DFT results

r2SCAN+rVV10 run on otherwise clean GaP(110), reaction AsH2* → AsH* + H* (decomposition of an adsorbed fragment; the group's H moves to a surface P atom that is three or more bonds from its site, and its As atom bonds to a surface P atom that is three or more bonds from its site) at two bonded surface atoms (Ga-AsH2 and P-H), 1.25 nm² cell (remark: this method missed its lab check on barriers; the saddle may be that of another motion) finished: Ea = 1.49 eV, Ea,rev = 0.03 eV
HSE run on MgO (Fm-3m), vanadium (V, which isn't a vacancy) on Mg's site, in its lowest form at each charge (remark: the supercell may bias an open shell's anisotropy; not checked against measurements) finished: variation in defect formation energy with Fermi level at the top of the valence band, charge state +1, isotropic volume change of -1.5% = 6 meV, variation in defect formation energy with Fermi level at the top of the valence band, charge state +1, isotropic volume change of +1.5% = -4 meV, formation energy shift for q = +1 at EF = EV under -2% in-plane biaxial strain on (001), energetically preferred orientation = 46 meV, formation energy shift for q = +1 at EF = EV under +2% in-plane biaxial strain on (001), energetically preferred orientation = 14 meV, change in defect formation energy at -1% strain under uniaxial stress along [110] for charge state +1, most favorable orientation, Fermi level at the VBM = 34 meV, change in defect formation energy at +1% strain under uniaxial stress along [110] for charge state +1, most favorable orientation, Fermi level at the VBM = 43 meV
harmonic transition-state theory on rev-vdW-DF2 run on SiH4(ads) → SiH3(ads) + H(ads) on Si-terminated CoSi2(111) at a Cp precoverage of 4.0 nm⁻², lateral cell area: 1.49 nm² (remark: this method missed its lab check on clean surfaces' barriers; the layer has a lower arrangement that the search missed; the barrier may be too high, as the path starts above the reactants' lowest state; the saddle has no imaginary mode on a rigid slab; the layer rearranges into a higher form than its reference, and a lower one may exist; DFT didn't follow the whole path) finished: decadic logarithm of the forward rate coefficient in s⁻¹ at 200 °C = 5.6, decadic logarithm of the forward rate coefficient in s⁻¹ at 300 °C = 6.5, decadic logarithm of the forward rate coefficient in s⁻¹ at 400 °C = 7.2, common logarithm of the reaction probability per surface collision from the gas phase at 300 °C, layer blocking not included = -5.2
HSE run on GaSb-I, Sb-on-Ga antisite, spin-polarized, total moment 0 μB at charge state +2 and 1 μB at charge state +1 (remark: such barriers missed their lab check, and real ones can be far lower) finished: activation barrier for capture of an electron at charge +2, Marcus model = 0.28 eV, classical barrier to hole trapping by the defect in charge state +1, from configuration-coordinate curves = 0.22 eV, Marcus barrier for hole capture in charge state +1 = 0.22 eV
r2SCAN with a full core hole run on amorphous indium gallium zinc oxide with an atomic ratio of In:Ga:Zn = 3:2:1, O atom (neighbours Ga at 1.83 Å (which has 4 O), Ga at 1.88 Å (4 O), Ga at 1.92 Å (5 O); 2.4 Å from the defect) at an O vacancy (charge 0; the missing O was bonded to 2 In and 2 Ga; nearest metals In at 1.9 Å, Ga at 2.2 Å, In at 2.3 Å, Ga at 2.4 Å and In at 2.9 Å) (remark: such values missed their lab check; a learned potential made the glass) finished: chemical shift of the O K absorption edge onset vs. the same atom with the defect absent = 0.00 eV, O K-edge NEXAFS centroid shift referenced to the same atom without the defect = -0.04 eV
r2SCAN with HSE06 band edges run on zinc-blende GaAs, substitutional Rh on the Ga site (remark: unreliable, as a larger cell changes the relaxation energy greatly) finished: relaxation energy for hole capture in charge state -1 = 0.15 eV
r²SCAN run on interstitial H in a stack of amorphous SiO2 between TaN(001) electrodes with 4.0 more O per nm², 3.2 Å inside the electrode from interface 1, 8.0×10¹³ per cm² (remark: one site in one model; not checked against measurements) finished: ΔEf at the gate-electrode Fermi level, H2 molecules as reference = 1.37 eV
r2SCAN ΔSCF on r2SCAN+rVV10 geometries run on bare alpha-Al2O3 (0001), Si atom (in C6H16NSi; bonded to 2 H and N, and to 2 O of the surface) of the adsorbed product of the step SiH3* → SiH2* + H* (earlier: SiH3(NiPr2) dissociates at its bond to NiPr2), surface concentration Γ = 0.73 nm⁻² (remark: its lab check passed, but had no case like this; the product may have lower forms) finished: EB(Si 2p3/2) (adsorbate-free surface E_vac = 0, calibrated to one experimental line) = 106.20 eV
HSE06 on r2SCAN+rVV10 geometries run on m-phase ZrO2 (P21/c) containing strontium at 6.25% and tantalum at 12.5% of all cations, zero stress, one Zr26Ta4Sr2O64 special quasirandom structure (SQS) (remark: not checked against measurements) finished: top of the occupied states relative to that of the polar Pca2_1 phase, anion-aligned = -0.03 eV, CBM position referenced to the CBM of the polar Pca21 phase, using anion alignment = -0.12 eV
transition-state theory on r2SCAN+rVV10 run on clean (110) surface of IrO2, etch step *OH + *OH → *O + H2O(g) (H2O forming from OH and a neighbouring OH; once the site has reacted with 2 HF), A = 1.20 nm² per surface cell (remark: not checked against measurements; the initial surface may have a lower form; the products lie above the transition state) finished: log10 of the first-order rate constant k (s⁻¹) for crossing the barrier at 25 °C = -29.4, log10 of the first-order rate constant k (s⁻¹) for crossing the barrier at 250 °C = -10.7, log10 of the first-order rate constant k (s⁻¹) for crossing the barrier at 600 °C = -0.8
r2SCAN-D4/SMD//B3LYP-D4 run on Si–Si scission by HF2⁻(aq) at SiH2-Si in a Si(100) cluster model (edge site, H-terminated Si10 cage), associative pathway, 3 additional explicit waters, etchant concentration 1 mol/L (remark: this method missed its lab check; the change with temperature is unreliable; rough, as its top isn't a saddle; B3LYP-D4 and ωB97M-V disagree, so the saddle may be misplaced) finished: common logarithm of the transition-state theory (TST) rate per bond per second in 1 molar etchant at 80 °C = -2.5
rev-vdW-DF2//r2SCAN+rVV10 run on bare NiO(100), etch step SOCl2(g) → Cl (on 1 Ni) + SOCl (on 2 Ni and 1 O), with the surface's Ni-O parted (SOCl2 breaking its S-Cl bond), 1.38 nm² cell (remark: not checked against measurements; no Hubbard U; the path starts from an adduct; the saddle covers only a later part of the step; the saddle covers only part of the step; the saddle may be that of another motion) finished: reverse reaction barrier = 0.09 eV
harmonic transition-state theory on RPBE//rev-vdW-DF2 run on reaction O2* → 2 O* on Si/Ti-terminated C54-TiSi2(131) (axes a < b < c) (remark: it probably has a faster way to split; no saddle, as the path falls straight to the products) finished: decadic logarithm of the forward rate coefficient in s⁻¹ at 200 °C = 12.9, decadic logarithm of the forward rate coefficient in s⁻¹ at 300 °C = 13.0, decadic logarithm of the forward rate coefficient in s⁻¹ at 400 °C = 13.1, log₁₀(k_−1/s⁻¹), reverse step, per site with θ = 1 for each reacting adsorbate, T = 300 °C = -32.0, reactive sticking coefficient at 300 °C (log10) = 0.0
HSE run on wurtzite AlN (P63mc), S on N's site next to Ti on Al's site, charge 0, spin 1, about C3v symmetry, nucleus: Al with 4 N at 1.84 to 1.91 Å, 3.19 Å from the atom with the most spin, mean of 6 alike (remark: the isotropic part lacks core polarization) finished: isotropic hyperfine parameter a for ²⁷Al = 2.48 MHz, axial part b of the aluminum-27 hyperfine interaction (A∥ = A_iso + 2b) = 0.49 MHz
DD-PBE0 on HSE06 geometries run on alpha-quartz SiO2 (P3221), Cd on Si's site, charge +1, spin 3/2, about C1 symmetry (remark: a lower, rearranged state exists) finished: sum of Cd atomic spin populations = 0.00 electrons, sum of O atomic spin populations = 3.01 electrons, sum of Si atomic spin populations = -0.01 electrons
r²SCAN run on vacant O site with 2 additional H near the a-HfO2/a-SiO2 interface (model #2), 0.3 Å into the a-HfO2 from interface 1 (remark: one site in one model; includes a wider rearrangement of the stack; its depth differs with its charge; the same calculation in HSE06 missed its lab check) finished: +2/0 trap level above the valence band edge of amorphous HfO2 = 2.32 eV
TASK on r2SCAN geometries run on β-Ga2O3 (C2/m) with Mn on 4.17% of the Ga sites (1.6×10²¹ cm⁻³), periodic array of neutral dopants, site beside 6 O, at the undoped r2SCAN lattice, site symmetry m, no spin-orbit coupling (remark: not checked against measurements; another form is close in energy, and other methods may prefer it; other states lie between the host-like edges) finished: calculated change in the gap between the host-like VBM and CBM on doping = 0.104 eV
RPBE run on a single Co adatom on Ag(111) under 1.5% of biaxial compression (remark: not checked against measurements) finished: adatom migration barrier for hopping in the most favorable direction = 0.044 eV
r²SCAN run on m-phase HfO2 (P21/c) containing yttrium at 9.38% and vanadium at 9.38% of all cations, zero stress, one Hf26Y3V3O64 special quasirandom structure (SQS) (remark: not checked against measurements) finished: ⟨ε∞⟩ = 4.82
ωB97M-V/SMD//B3LYP-D4 run on first intermediate in the aqueous cleavage of the Zr-N bond of ZrF3-NH2 (a cluster model of the oxidised surface of a nitride of Zr) by HF2⁻, 3 further explicit waters, etchant at 1 mol/L, a path on which the metal first binds the new group; at this point: with the bond whole and a new group other than water on the metal finished: Wiberg bond index (WBI) for the Zr-N bond to the departing group = 0.34, intrinsic atomic orbital (IAO) charge on the Zr center = 1.89 e, leaving N atom charge (IAO) = -0.81 e, Wiberg bond order of the new Zr–O bond = 0.47
DD-PBE0 on HSE06 geometries run on cubic InP (F-43m, cubic), defect pair of substitutional Cd on the In site and substitutional Cd on the In site, charge -1, spin 1/2, about C2v symmetry, nucleus: P with 3 In at 2.54 to 2.55 Å and 1 Cd at 2.58 Å, 4.14 Å from the atom with the most spin, mean of 2 alike (remark: probably depends on the cell's size; the isotropic part lacks core polarization) finished: isotropic ³¹P hyperfine coupling constant = 40.3 MHz, anisotropic part of the ³¹P hyperfine tensor, (A∥ − a_iso)/2 = 34.0 MHz
r2SCAN-D4/SMD//B3LYP-D4 run on aqueous cleavage of the Si-H bond of Si-H at a corner of a ten-atom cage cut from silicon and capped with H, as on a (111) face (a cluster model of silicon) by OH⁻ with N(CH3)4⁺, 1 M pre-complexed etchant, +3 explicit H2O, associative route (remark: this method missed its lab check) finished: ΔGRC relative to isolated reactants (T = 25 °C) = 28.0 kJ/mol, activation free energy from the separated reactants to the first transition state (Si–O bond formation) at 25 °C = 54.8 kJ/mol, Gibbs free energy of the first intermediate (adduct) relative to the separated reactants at 25 °C = 28.5 kJ/mol, Gibbs free energy of TS2 (Si–H bond cleavage) relative to the separated reactants at 25 °C = 69.5 kJ/mol, free energy of intermediate 2, with the bond cleaved and a new group on the centre, relative to the isolated reactants at 25 °C = 47.0 kJ/mol, product-complex free energy at 25 °C, referenced to the free reactants = -67.2 kJ/mol
RPBE on rescaled r2SCAN geometries run on Al3Sc intermetallic (Pm-3m, cubic), unsupported (111) film with a thickness of 0.94 nm, made, 4-atomic-layer film with current flowing along [1-21] at 300 K (remark: not checked against measurements) finished: ballistic conductance per unit width for a Fermi level shift of -0.1 eV = 4.98 G₀/nm
HSE run on diamond cubic Si (Fd-3m, cubic), defect pair of Se on a lattice site and Ni at an interstitial site, charge +1, spin 1/2, about Cs symmetry, nucleus: Si with 4 Si at 2.35 to 2.36 Å, 7.89 Å from the atom with the most spin, mean of 2 alike (remark: probably depends on the cell's size; the isotropic part lacks core polarization) finished: smallest-magnitude principal value of the ²⁹Si hyperfine tensor = -10.0 MHz, ²⁹Si A-tensor principal component of second-largest magnitude = -10.6 MHz, ²⁹Si principal hyperfine coupling constant of largest magnitude = -12.9 MHz